DFT results

the gas-phase protolysis Ru(MeCp)2 + HCOOH → Ru(HCOO)(MeCp) + MeCpH, MeCpH: 1-methylcyclopentadiene
functional: ωB97X-D3(BJ)
r_Ru–O (new bond in product 1): 2.17 Å
first-product Mayer bond order for the newly created Ru–O bond: 0.78
net atomic charge of Ru in the first product by Hirshfeld partitioning: 0.37 e
length of the newly formed H–C bond in the second product: 1.11 Å
Mayer bond order of the new H-C bond in the second product: 0.92

the gas-phase protolysis Ru(CH3)Cp(CO)2 + HCOOH → Ru(HCOO)Cp(CO)2 + CH4
functional: ωB97X-D3(BJ)
r_Ru–O (new bond in product 1): 2.06 Å
first-product Mayer bond order for the newly created Ru–O bond: 0.63
net atomic charge of Ru in the first product by Hirshfeld partitioning: 0.38 e
length of the newly formed H–C bond in the second product: 1.10 Å
Mayer bond order of the new H-C bond in the second product: 1.00